compound, space group, system, theory, remark, result, measured
ordered Mg0.5Zn0.5Sb2, "F222, #22", (010)-oriented surface, DFT (r2SCAN), may be polar, surface energy 0.51 J/m², -
Ti5Si3B, "P63/mcm, #193", -, DFT (r2SCAN), -, bulk modulus 160 GPa, -
Zn2Be11S12, "C2, #5", temperature: 300, hybrid DFT (HSE06), -, lattice thermal conductivity in its best direction at 300 K by the Boltzmann equation in HSE06 35.11 W/(m K); mean lattice thermal conductivity with one isotope of each element at 300 K by the Boltzmann equation in HSE06 26.20 W/(m K); share of the heat-carrying phonons' scattering that is by four-phonon collisions at 300 K by the Boltzmann equation in HSE06 8.6 %; free path beyond which half of the heat is carried at 300 K by the Boltzmann equation in HSE06 53.6 nm; lattice thermal conductivity along a at 300 K by the Boltzmann equation in HSE06 35.04 W/(m K); lattice thermal conductivity along b at 300 K by the Boltzmann equation in HSE06 34.70 W/(m K), -
Mo3N4H, "P3m1, #156", -, DFT-PBEsol, -, theoretical band gap 0.00 eV, -
MgGaAlO4, "P4122, #91", (110)-oriented surface, DFT (r2SCAN), may be polar, surface energy 2.29 J/m², -
Mn3TaO8, Cmmm, -, hybrid DFT (HSE06), -, theoretical band gap 1.82 eV, -
MgNb2Be2Ge2, "Immm, #71", -, DFT-PBEsol, -, density 5.99 g/cm³; energy above competing phases 191 meV/atom; states at Fermi level 0.40 per eV per atom, -
InF3, "Cmcm, #63", -, DFT (r2SCAN), -, density 3.98 g/cm³; energy above competing phases 12 meV/atom; cohesive energy 4.05 eV/atom, "InF3 (R-3c): cohesive energy 4.31 eV per atom (heats of formation); InF3 (hexagonal, R-3c): density 4.39 g/cm³ (298 K)"